DFT results

Task: estimate the transition-state theory on rev-vdW-DF2//r2SCAN+rVV10 result for the reaction SiH3CH3(g) → SiH2CH3* + H* (dissociative adsorption) at the two atoms of one dimer (bare Si and bare Si) on clean Si0.5Ge0.5(001)-2×1, strained to the lattice of Si (−2.0%) (2.36 nm² cell) (remark: r2SCAN+rVV10 missed its lab check on barriers; one random arrangement of the alloy).
Answer: log10 of the rate coefficient in s⁻¹ for crossing the barrier out of the adsorbed state at 800 °C 10.2 and log10 of the rate coefficient in s⁻¹ for crossing the barrier out of the adsorbed state at 1000 °C 10.5

Task: estimate the transition-state theory on HSE06-D3(BJ)//r2SCAN+rVV10 result for the etch step (*O)3Si(CH3) + HF(g) + HF(g) → (*O)2SiF(CH3) + *OH + HF(g) (HF breaking the Si-O back bond, with a second HF as the proton's relay) on a-SiO2 with a surface Si-CH3 concentration of 4.1 × 10¹⁴ cm⁻² (at the Si that starts bonded to O at 1.61, O at 1.64, O at 1.66 and C at 1.84 Å, whose 1.66 Å bond breaks, 1.45 nm² cell) (remark: r2SCAN+rVV10 missed its lab check on barriers; may include the release of crowding strain; one patch of a glass that a learned potential made; one site of one small amorphous model).
Answer: common logarithm of the rate coefficient in s⁻¹ for crossing the barrier from the adsorbed state at 25 °C -7.5, common logarithm of the rate coefficient in s⁻¹ for crossing the barrier from the adsorbed state at 250 °C 0.3 and common logarithm of the rate coefficient in s⁻¹ for crossing the barrier from the adsorbed state at 600 °C 4.4

Q: What does transition-state theory on ωB97M-V//r2SCAN+rVV10 give for the etch step (*Si)2(*SiH)Si(OH) + H2O(g) + H2O(g) → (*Si)(*SiH)Si(OH)2 + *SiH + H2O(g) (H2O breaking the Si-Si back bond, with a second H2O as the proton's relay) on silicon (100)-(2×1) with a single hydrogen on each dimer atom (1.18 nm² cell) (remark: r2SCAN+rVV10 missed its lab check on barriers)?
A: The log10 of the unimolecular rate constant in s⁻¹ at 25 °C, adsorbed state to transition state is -18.7, the log10 of the unimolecular rate constant in s⁻¹ at 250 °C, adsorbed state to transition state is -6.2 and the log10 of the unimolecular rate constant in s⁻¹ at 600 °C, adsorbed state to transition state is 0.4.

Q: What does transition-state theory on ωB97M-V//r2SCAN+rVV10 with a CCSD(T) cluster correction give for the reaction N-SiH(NMe2)2* + NH3 → N-SiH(NH2)(NMe2)* + HNMe2 (co-reactant's ligand exchange; following N-H* + SiH(NMe2)3 → N-SiH(NMe2)2* + HNMe2; the grafted Si is bonded to one NH of the surface) on β-Si3N4(0001) with mixed NH2 (6.0 per nm²) and NH (6.0 per nm²) termination (1.50 nm² cell) (remark: r2SCAN+rVV10 missed its lab check on barriers)?
A: The log10 of the rate coefficient in s⁻¹ for crossing the barrier out of the adsorbed state at 300 °C is -4.3 and the log10 of the rate coefficient in s⁻¹ for crossing the barrier out of the adsorbed state at 400 °C is -2.0.

Task: estimate the transition-state theory on rev-vdW-DF2//r2SCAN+rVV10 result for the reaction Bi (second layer) + Si (top layer) → Bi (top layer) + Si (second layer) (direct exchange between the top two layers; the two bonded atoms swap places directly, with no adatom or vacancy to help) on clean Si(001)-(2×1) under −1.5% biaxial strain (2.29 nm² cell) (remark: not checked against measurements).
Answer: log10(k/s⁻¹) from an intermediate at 400 °C 9.9, log10(k/s⁻¹) from an intermediate at 600 °C 10.7, log10(k/s⁻¹) from an intermediate at 800 °C 11.2 and log10(k/s⁻¹) from an intermediate at 1000 °C 11.5